Computed values

With r2SCAN+rVV10, we obtain for HfBa₂CsS₄Cl in I4/mcm a highest Γ-point phonon frequency without LO–TO splitting of 406 1/cm, a scattering efficiency S of the strongest band at Raman shifts from 120 to 400 cm⁻¹ of 83.3 10⁻⁹ per cm and steradian, a total Raman dS/dΩ (non-LO modes, 120–400 cm⁻¹) of 189.3 10⁻⁹ per cm and steradian and an integrated intensity of the strongest Raman peak between 120 and 400 cm⁻¹ relative to the whole spectrum of 18 %. Calculations on CaSn2F6 in Fmm2 with r2SCAN+rVV10 yield a total magnetic moment per atom of 0.00 μ_B/atom. Calculations on Hf2NH in P3m1 with r2SCAN yield a volume per atom of 11.9 A^3/atom. Calculations on Tl₄Te₃ in I-43d with a learned potential, quasi-harmonic to first order, on a structure that the potential relaxed and DFT didn't yield a mean linear thermal expansivity at room temperature calculated with a machine-learned force field (MLFF) of 32.9 ×10⁻⁶ K⁻¹, a mean Grüneisen constant at room temperature using a machine-learned force field of 2.76, a thermal pressure coefficient αK_T at room temperature (MLIP) of 3.67 MPa/K, an axial thermal expansivity along a at room temperature using a machine-learned force field of 32.9 ×10⁻⁶ K⁻¹, a linear thermal expansion coefficient along the b axis at room temperature from a machine-learned potential of 32.9 ×10⁻⁶ K⁻¹ and an axial thermal expansivity (1/c)(dc/dT) at room temperature from an ML potential of 32.9 ×10⁻⁶ K⁻¹. Calculations on PtSrGe in P2₁3 with r2SCAN yield a total magnetic moment per atom of 0.00 μ_B/atom. Calculations on BeRh₅Mg₂B₂ in P4/mbm with r2SCAN yield a solar absorptance α_s (flat surface) of 40 %, a Q_LSP (−ε′/ε″) at 633 nm of 0.19, a reflectance at 633 nm of 53 %, a visible light transmission (VLT) at 10 nm film thickness of 33 %, an absolute reflectance anisotropy between polarizations at 633 nm of 2 points and a second-largest principal plasma energy ħω_p as a fraction of the largest of 0.51. Calculations on Pd₂MgY in Fm-3m with phonons alone in PBEsol, at 300 K yield an electron mean free path at room temperature of 7.0 nm. With r2SCAN, we obtain for Hf₂N₂Se in Immm an optical dielectric constant of 7.49. With PBEsol, we obtain for Ga₃In₆Co₂Ba in P6/mmm a resistivity ρ at 300 K of 20.2 μΩ·cm. Calculations on Pb₂SBr₂ in P-3m1 with r2SCAN yield an optical dielectric constant of 6.41. With r2SCAN+rVV10, we obtain for ThNa₂Sb₂ in P-3m1 a formation energy of -0.79 eV/atom. With r2SCAN+rVV10, we obtain for SbC2H2I3 in P4/mmm a density of 4.09 g/cm3, an energy above the convex hull of competing phases of 474 meV/atom, a crystal binding energy relative to isolated atoms of 3.20 eV/atom and a Fermi-level density of states of 0.00 per eV per atom. Calculations on Pt₃Li₅Sb₃ in P6₃/mmc with r2SCAN yield a total magnetic moment per atom of 0.00 μ_B/atom. Calculations on OsAcSi₃ in I4mm with r2SCAN yield an intraband plasma energy at the r2SCAN level of 4.05 eV, a r2SCAN resistivity of a square wire of width 8 nm at room temperature of 40.9 μΩ·cm, a phonon-limited electrical resistivity at 77 K from the Ziman formula of 4.86 μΩ·cm, a r2SCAN relative temperature coefficient of the electron-phonon resistivity, d(ln ρ)/dT, at room temperature of 0.38 % per K, a r2SCAN Drude scattering time τ at room temperature of 8.5 fs and a resistivity ratio of the least conductive to the most conductive direction at the r2SCAN level of 1.5. Calculations on Tb2Cd3Si3O12 in Ia-3d with PBEsol (remark: 4f moments left out) yield a total magnetic moment per atom of 0.00 μ_B/atom. Calculations on In₂ZnSe₄ in I-4 with r2SCAN, of the electrons alone, at long wavelengths yield a birefringence Δn of 0.009 and a refractive index of 2.624.